Task: estimate the DFT (PBEsol) result for B<sub>3</sub>Ca<sub>3</sub>O<sub>9</sub>Y [Cm].
Answer: density 3.32 g/cm³

Task: estimate the r2SCAN meta-GGA result for Be<sub>2</sub>CaCu<sub>2</sub>Pd [Cmmm].
Answer: density 5.80 g/cm³, cohesive energy 3.87 eV/atom and states at Fermi level 0.354 per eV per atom

Task: estimate the r2SCAN meta-GGA result for Al<sub>2</sub>LaLuO<sub>6</sub> [Pmn2<sub>1</sub>].
Answer: calculated band gap 5.64 eV

Task: estimate the DFT (PBEsol) result for AsPtS [P2<sub>1</sub>3].
Answer: net moment 0.00 μB per atom

Q: What does an independent-particle absorption spectrum (r2SCAN+rVV10, shifted to HSE06's gap) give for Cs<sub>2</sub>S<sub>5</sub>Sn<sub>2</sub> [P-43m]?
A: The birefringence at 589 nm is 0.000, the refractive index at 589 nm is 2.04 and the calculated height of the onset of absorption above the band gap is 0.20 eV.

Q: What does r2SCAN meta-GGA give for FeP<sub>2</sub>Th [P4/nmm]?
A: The largest atomic moment is 1.26 μB, the magnetisation is 0.00 T, the size of the spin polarisation at Fermi level is 0.0 % and the lead of parallel spins over the best other order is -22 meV per magnetic atom.

Task: estimate the G0W0 from r2SCAN result for Ge<sub>2</sub>MgSe<sub>2</sub> [P-3m1] (start: r²SCAN).
Answer: least direct gap by G0W0 from r2SCAN 0.70 eV and excess of the least direct gap over the band gap by G0W0 from r2SCAN 0.00 eV

Task: estimate the HSE06 hybrid DFT result for K2BaSnTe4 [I-42m].
Answer: calculated band gap 1.57 eV

Task: estimate the HSE06 hybrid DFT result for Cs2CrSnBr6 [P4/mmm].
Answer: calculated band gap 0.20 eV

Task: estimate the r2SCAN meta-GGA result for BF<sub>6</sub>HgLi [P1].
Answer: volume 13.5 Å³ per atom

Task: estimate the rev-vdW-DF2 result for GeI<sub>2</sub>Te<sub>3</sub> [R-3m].
Answer: density 5.55 g/cm³ and energy above competing phases 53 meV/atom

Task: estimate the HSE06 hybrid DFT result for BaP<sub>2</sub>Sn<sub>2</sub> [P4<sub>2</sub>mc].
Answer: calculated band gap 1.47 eV

Q: What does r2SCAN+rVV10 give for K<sub>2</sub>PPt [Cmcm]?
A: The volume is 25.3 Å³ per atom.

Q: What does HSE06 hybrid DFT give for Mg4ScPS4 [P4/nmm]?
A: The energy of formation is -1.59 eV per atom.

Q: What does r2SCAN+D4 give for AgNO<sub>3</sub>·H<sub>2</sub>O [C2]?
A: The density is 3.60 g/cm³.

Q: What does HSE06 hybrid DFT give for InRhSe₂Cl₂ [P2₁/m]?
A: The calculated band gap is 1.70 eV.

Task: estimate the r2SCAN+rVV10 result for Br<sub>5</sub>Ca<sub>4</sub>Sb [Immm].
Answer: density 3.64 g/cm³ and cohesive energy 3.92 eV/atom

Task: estimate the r2SCAN meta-GGA result for MoZnAl2 [I4/mmm].
Answer: net moment 0.00 μB per atom

Task: estimate the r2SCAN meta-GGA result for BaW2P2 [Amm2].
Answer: spin polarisation of the current, negative for the minority spin 0.0 %, lowest plasma frequency of any direction 0.60 eV, highest plasma frequency of any direction 3.12 eV, resistivity times mean free path 47.1 10⁻¹⁶ Ω m², resistivity times mean free path, along the best axis 19.4 10⁻¹⁶ Ω m² and resistivity times mean free path, along the worst axis 251.0 10⁻¹⁶ Ω m²

Q: What does r2SCAN meta-GGA give for BaGa<sub>3</sub>In<sub>6</sub>Ir<sub>2</sub> [P6/mmm]?
A: The volume is 22.4 Å³ per atom.

Q: What does r2SCAN meta-GGA give for La<sub>2</sub>O<sub>5</sub>Th [R-3m]?
A: The volume is 15.8 Å³ per atom.

Task: estimate the HSE06 hybrid DFT result for AsMnTl [P4/nmm].
Answer: calculated band gap 0.07 eV

Q: What does r2SCAN+rVV10 give for ThC2 [P3121]?
A: The net moment is 0.00 μB per atom.

Q: What does r2SCAN meta-GGA give for LiZnSb [F-43m] (temperature: 300, grain: 50)?
A: The lattice thermal conductivity in its best direction at 300 K by the Boltzmann equation in r2SCAN is 4.54 W/(m K), the lattice thermal conductivity in its worst direction at 300 K by the Boltzmann equation in r2SCAN is 4.54 W/(m K), the ratio of the best direction's lattice thermal conductivity to the worst's at 300 K by the Boltzmann equation in r2SCAN is 1.00, the mean lattice thermal conductivity with one isotope of each element at 300 K by the Boltzmann equation in r2SCAN is 4.61 W/(m K), the mean width of the phonons, as a share of their frequency, at 300 K by the Boltzmann equation in r2SCAN is 2.2 % and the free path beyond which half of the heat is carried at 300 K by the Boltzmann equation in r2SCAN is 15.3 nm.